Compound; Space group; Method; Result
Al2GeSe; P-4m2; HSE06; calculated direct band gap 1.24 eV
Zr6RhTe2; P-62m; r2SCAN; incompressibility 122 GPa